Calculated properties

PI3 (space group P-1, #2) by rVV10 -> min. optical phonon freq. at Γ (imag. as negative) 22.58 cm⁻¹
CaIrP (space group P-6m2) by hybrid DFT (HSE06) -> density of states within about 0.2 eV of the Fermi energy 0.510 states/eV per atom, mean Fermi speed 6.106 10⁵ m/s
KCaBN2 (space group I-4m2, #119) by DFT (PBEsol) -> ε(0) 13.9
In4BiSb3 (space group P-43m, #215), uniaxial [001] strain of +2.4%, laterally clamped by hybrid DFT (HSE06) -> theoretical band gap 0.00 eV
Ag4SnSb (space group P4/mmm), +1.5% biaxial strain in the (110) plane by r²SCAN+SOC -> cell volume per atom 20.5 Å^3/atom
Cs4Cu3Ag (space group Pmm2, #25), -1% equibiaxial strain in (001) by DFT (PBEsol) -> cell volume per atom 37.2 Å^3/atom
Co2GaGe (space group Fm-3m), +4.5% biaxial strain in the (001) plane, other dimensions held by hybrid DFT (HSE06) -> theoretical band gap 0.00 eV
TiGeSi2O8 (space group Immm, #71), +1.6% (001) biaxial strain, out-of-plane dimension fixed by r²SCAN+D3(BJ) -> ε(0) 22.0
MgYPt2 (space group Fm-3m, #225) by PET-OMAD-S (machine-learned potential) -> GH 20.68 GPa, Young's modulus (Voigt–Reuss–Hill average) 58.53 GPa, C11 128.5 GPa, C12 108.8 GPa, C44 33.77 GPa, Poisson's ratio (Hill) 0.415
HgBr3 (space group C2, #5) by DFT (PBEsol) -> ΔHf -0.49 eV per atom
Sc3InS6 (space group R3) by MS1 -> cell volume per atom 21.9 Å^3/atom
fluorite-type SrCl2 (space group Fm-3m) by HSE06+BSE -> binding energy of the first direct exciton 0.780 eV, 589 nm refractive index with excitonic contributions included 1.891; vs measured: refractive index 1.6
MgLu2O4 (space group Imma, #74) by hybrid DFT (HSE06) -> theoretical band gap 5.24 eV
AgNi2AlO4 (space group I-42m), on the lattice of AgZn2AlO4 by DFT (r2SCAN) -> mean nearest-neighbor separation 1.901 Å, ⟨d⟩ from the Ni site to its 4 NNs 1.976 Å
NaCuO (space group I4/mmm, #139) by DFT (PBEsol) -> min. optical phonon freq. at Γ (imag. as negative) 73.07 cm⁻¹, κl,avg (300 K) 4.308 W/(m K), in-plane (⊥ c) lattice thermal conductivity at 300 K 4.334 W/(m K), κL along the c axis at 300 K 4.258 W/(m K), average κL at 300 K (isotopically pure) 4.337 W/(m K)
Al3BN3Sb (space group P3m1, #156) by hybrid DFT (HSE06) -> min. optical phonon freq. at Γ (imag. as negative) 51.64 cm⁻¹